Calculated properties

| Compound | Symmetry | System | Method | min. optical phonon freq. at Γ (imag. as negative) [1/cm] |
|---|---|---|---|---|
| Ga4Al3As7 | R3m | - | GFN1-xTB (tight binding) | 28.49 |
| Al3MgB8 | Pmmm | (001) plane strained biaxially by +1.2% | DFT-PBEsol | 210.8 |